DFT results

DFT (PBEsol) run on SrAuS2 (C2/m) finished: electron effective mass m* = 0.22 mₑ
r2SCAN meta-GGA run on Rb2Al2BiAsH2 (Pm), -0.8% uniaxial strain along [010] finished: electron effective mass m* = 0.15 mₑ